DFT results

With r2SCAN meta-GGA, we obtain for W on Hf's site next to a vacancy of O in monoclinic HfO2 (P21/c) (on the O site with 4 Hf neighbours at a mean 2.20 Å, net spin 2 μB at charge +2 and 1 μB at charge +1, in a metastable form at charge +2) (remark: the host also self-traps holes; such barriers missed their lab check, and real ones can be far lower) a classical capture barrier from the configuration-coordinate curves (hole capture at charge +1) of 0.50 eV and a Marcus capture barrier (hole capture at charge +1) of 0.41 eV.
Calculations on O-site N in α-Al₂O₃ (No. 167) (total magnetic moment 1 μB for q = 0 and 0 μB for q = -1) with HSE06 hybrid DFT (remark: from an extrapolated curve; such barriers missed their lab check, and real ones can be far lower) yield a classical capture barrier from the configuration-coordinate curves (hole capture at charge -1) of 0.42 eV.
With DD-r2SCAN, we obtain for Nb on Zr's site in monoclinic ZrO2 (P21/c) (net spin 1 μB at charge 0 and 2 μB at charge -1) (remark: from an extrapolated curve; such barriers missed their lab check, and real ones can be far lower) a classical capture barrier from the configuration-coordinate curves (electron capture at charge 0) of 0.04 eV.
Calculations on a Cl interstitial defect paired with a substitutional C dopant in diamond cubic Si (No. 227) (total magnetic moment 1 μB for q = 0 and 0 μB for q = -1, metastable configuration at q = 0) with r2SCAN meta-GGA (remark: it has rearranged away from the named sites; such barriers missed their lab check, and real ones can be far lower) yield a classical capture barrier from the configuration-coordinate curves (electron capture at charge 0) of 0.04 eV, a Marcus capture barrier (electron capture at charge 0) of 0.04 eV and a Marcus capture barrier (hole capture at charge -1) of 0.42 eV.
Calculations on Fe on Hf's site in HfZrO4 (Pc) (net spin 4 μB at charge +2 and 5 μB at charge +1, in a metastable form at charge +1) with r2SCAN meta-GGA (remark: the same atoms are lower as another defect; a lower electronic state was found; from an extrapolated curve; such barriers missed their lab check, and real ones can be far lower) yield a classical capture barrier from the configuration-coordinate curves (electron capture at charge +2) of 2.31 eV and a Marcus capture barrier (electron capture at charge +2) of 1.96 eV.
With DD-r2SCAN, we obtain for O-site F paired with Si-site C in low quartz (SiO₂) (total magnetic moment 0 μB for q = +1 and 1 μB for q = 0, metastable configuration at q = 0) (remark: such barriers missed their lab check, and real ones can be far lower) a classical capture barrier from the configuration-coordinate curves (hole capture at charge 0) of 2.01 eV and a Marcus capture barrier (hole capture at charge 0) of 1.80 eV.
Calculations on O-site Se in beta-Ga₂O₃ (O site surrounded by 4 Ga atoms averaging 2.01 Å away, m_tot(q = +4) = 0 μB, m_tot(q = +3) = 1 μB, q = +3 not in its ground-state configuration) with r2SCAN meta-GGA (remark: it has rearranged away from the named sites; one charge is never the lowest (negative U); an unsure charge correction; from an extrapolated curve; such barriers missed their lab check, and real ones can be far lower) yield a classical capture barrier from the configuration-coordinate curves (electron capture at charge +4) of 0.00 eV and a Marcus capture barrier (electron capture at charge +4) of 0.00 eV.
With DD-r2SCAN, we obtain for Ti-site Co in rutile TiO₂ (No. 136) (total magnetic moment 1 μB for q = 0 and 2 μB for q = -1, metastable configuration at q = -1) (remark: the same atoms are lower as another defect; a lower electronic state was found; depends on the cell's size; from an extrapolated curve; such barriers missed their lab check, and real ones can be far lower) a classical capture barrier from the configuration-coordinate curves (electron capture at charge 0) of 0.65 eV.
With DD-r2SCAN, we obtain for N-site S paired with Ga-site Mn in wurtzite GaN (No. 186) (total magnetic moment 4 μB for q = +1 and 5 μB for q = 0, metastable configuration at q = +1) (remark: the carrier changes its orbital on the way; from an extrapolated curve; such barriers missed their lab check, and real ones can be far lower) a classical capture barrier from the configuration-coordinate curves (hole capture at charge 0) of 0.17 eV.
With HISS, we obtain for S on C's site next to interstitial C in 4H-SiC (P63mc) (on the hexagonal site of C, net spin 1 μB at charge +1 and 0 μB at charge 0, in a metastable form at charge 0) (remark: from an extrapolated curve; such barriers missed their lab check, and real ones can be far lower) a classical capture barrier from the configuration-coordinate curves (hole capture at charge 0) of 1.25 eV.
With HSE06 hybrid DFT, we obtain for Si-site C paired with Si-site B in beta-Si₃N₄ (No. 176) (total magnetic moment 1 μB for q = 0 and 0 μB for q = -1, metastable configuration at q = 0) (remark: the pair isn't bound at some charges; from an extrapolated curve; such barriers missed their lab check, and real ones can be far lower) a classical capture barrier from the configuration-coordinate curves (hole capture at charge -1) of 0.01 eV and a Marcus capture barrier (hole capture at charge -1) of 0.00 eV.